{"compound": "InGaZnO₄ (amorphous, low density, 5.53 g/cm³)", "system": "O atom (bonded to 3 In at 2.07 to 2.22 Å), defect-free, melt-quenched sample 4", "method": "r²SCAN with semicore states", "remark": "such values missed their lab check; a learned potential made the glass", "nuclear quadrupole coupling constant C_Q of ¹⁷O [MHz]": 3.66}
{"compound": "amorphous In-Ga-Zn oxide (In:Ga:Zn = 3:1:2)", "system": "O atom (bonded to 2 Ga and 1 Zn; to 1 In and 2 Ga without the defect; 4.00 Å from the defect) at interstitial H (charge +1; as a hydroxyl; nearest metals Zn at 2.3 Å, Zn at 2.4 Å, In at 2.6 Å, In at 2.6 Å and In at 2.8 Å)", "method": "r2SCAN meta-GGA", "remark": "such values missed their lab check; a learned potential made the glass", "nuclear quadrupole coupling constant C_Q of ¹⁷O [MHz]": 4.19, "EFG asymmetry parameter η": 0.65}
{"compound": "amorphous In-Zn oxide (In:Zn = 1:2)", "system": "O atom (bonded to 2 In and 1 Zn; 2.31 Å from the defect) at an O vacancy (charge +2; the missing O was bonded to 1 In and 3 Zn; nearest metals In at 2.3 Å, Zn at 2.4 Å, Zn at 2.5 Å, Zn at 2.7 Å and Zn at 3.3 Å)", "method": "HSE06 on r²SCAN geometries", "remark": "such values missed their lab check; a learned potential made the glass", "nuclear quadrupole coupling constant C_Q of ¹⁷O [MHz]": 5.08}
{"compound": "a-In-Zn-O (cation ratio In:Zn = 2:1)", "system": "O atom (bonded to 3 In and 1 Zn; 2.14 Å from the defect) at interstitial H (charge +1; as a hydroxyl; nearest metals Zn at 2.7 Å, In at 2.7 Å, In at 2.9 Å, Zn at 3.0 Å and In at 3.2 Å)", "method": "HSE06 on r²SCAN geometries", "remark": "such values missed their lab check; a learned potential made the glass", "nuclear quadrupole coupling constant C_Q of ¹⁷O [MHz]": 3.97}
{"compound": "amorphous In-Ga-Zn oxide (In:Ga:Zn = 1:1:4)", "system": "O atom (bonded to 1 In and 3 Zn; 2.99 Å from the defect) at an O vacancy holding one H (charge -1; as H on metal; the missing O was bonded to 1 In, 1 Ga and 1 Zn; nearest metals Ga at 2.0 Å, In at 2.1 Å, Zn at 2.4 Å, In at 3.2 Å and Zn at 3.5 Å)", "method": "HSE06 on r²SCAN geometries", "remark": "such values missed their lab check; a learned potential made the glass; it may ionize in a larger cell; metals trap two of the electrons, and in HSE06 such forms are almost never as stable as charge +1", "nuclear quadrupole coupling constant C_Q of ¹⁷O [MHz]": -2.89}
{"compound": "amorphous In-Ga-Zn oxide (In:Ga:Zn = 1:3:6)", "system": "O atom (bonded to 1 In, 1 Ga and 2 Zn; 2.26 Å from the defect) at an O vacancy (charge 0; the missing O was bonded to 1 Ga and 3 Zn; nearest metals Zn at 2.1 Å, Zn at 2.1 Å, Zn at 2.5 Å, Ga at 2.6 Å and Ga at 3.1 Å)", "method": "HSE06 on r²SCAN geometries", "remark": "such values missed their lab check; a learned potential made the glass; the sign means little, as η is near 1", "nuclear quadrupole coupling constant C_Q of ¹⁷O [MHz]": 0.59}
{"compound": "amorphous In-Ga-Zn oxide (In:Ga:Zn = 1:2:1)", "system": "O atom (bonded to 1 In, 1 Ga and 1 Zn; 3.91 Å from the defect) at an O vacancy holding one H (charge -1; as H on metal; the missing O was bonded to 1 In and 2 Ga; nearest metals In at 1.6 Å, Ga at 1.7 Å, Ga at 2.0 Å, Zn at 3.4 Å and In at 3.8 Å)", "method": "r2SCAN meta-GGA", "remark": "such values missed their lab check; a learned potential made the glass; metals trap two of the electrons, and in HSE06 such forms are almost never as stable as charge +1", "nuclear quadrupole coupling constant C_Q of ¹⁷O [MHz]": 3.86, "EFG asymmetry parameter η": 0.66}
{"compound": "amorphous Ga-Zn oxide (Ga:Zn = 1:2)", "system": "O atom (bonded to 2 Ga and 1 Zn; 3.39 Å from the defect) at an O vacancy (charge 0; the missing O was bonded to 4 Zn; nearest metals Zn at 1.5 Å, Zn at 1.5 Å, Zn at 1.8 Å, Ga at 2.9 Å and Zn at 3.0 Å)", "method": "r2SCAN meta-GGA", "remark": "such values missed their lab check; a learned potential made the glass", "nuclear quadrupole coupling constant C_Q of ¹⁷O [MHz]": 5.31, "EFG asymmetry parameter η": 0.26}
{"compound": "amorphous mixed oxide of indium, gallium and zinc in the atomic proportions 2:1:2", "system": "O atom (bonded to 2 In and 2 Zn; 3.01 Å from the defect) at interstitial H (charge +1; as a hydroxyl; nearest metals Zn at 2.5 Å, Zn at 2.6 Å, In at 2.8 Å, Zn at 2.9 Å and Zn at 3.0 Å)", "method": "LAK on r²SCAN geometries", "remark": "such values missed their lab check; a learned potential made the glass", "nuclear quadrupole coupling constant C_Q of ¹⁷O [MHz]": 3.31}
{"compound": "amorphous mixed oxide of indium, gallium and zinc in the atomic proportions 2:1:1", "system": "O atom (neighbours Ga at 1.85 Å (which has 4 O), Zn at 1.90 Å (4 O), In at 2.22 Å (4 O), In at 2.32 Å (6 O); 3.49 Å from the defect) at an O vacancy holding one H (charge +1; as H on metal; the missing O was bonded to 1 In and 2 Ga; nearest metals In at 1.9 Å, Ga at 2.4 Å, Ga at 2.7 Å, Zn at 3.2 Å and Zn at 3.3 Å)", "method": "HSE06 on r²SCAN geometries", "remark": "such values missed their lab check; a learned potential made the glass; the sign means little, as η is near 1", "nuclear quadrupole coupling constant C_Q of ¹⁷O [MHz]": 0.62, "EFG asymmetry parameter η": 0.82}
{"compound": "amorphous mixed oxide of indium, gallium and zinc in the atomic proportions 10:1:1", "system": "O atom (bonded to 3 In at 2.08 to 2.17 Å), defect-free, melt-quenched sample 3", "method": "LAK on r²SCAN geometries", "remark": "such values missed their lab check; a learned potential made the glass", "nuclear quadrupole coupling constant C_Q of ¹⁷O [MHz]": 2.91}
{"compound": "amorphous mixed oxide of indium, gallium and zinc in the atomic proportions 1:1:2", "system": "O atom (bonded to 4 In; 2.88 Å from the defect) at an O vacancy (charge 0; the missing O was bonded to 2 In and 2 Zn; nearest metals Zn at 1.7 Å, In at 2.0 Å, In at 2.1 Å, Zn at 2.4 Å and In at 3.2 Å)", "method": "HSE06 on r²SCAN geometries", "remark": "such values missed their lab check; a learned potential made the glass", "nuclear quadrupole coupling constant C_Q of ¹⁷O [MHz]": 5.50}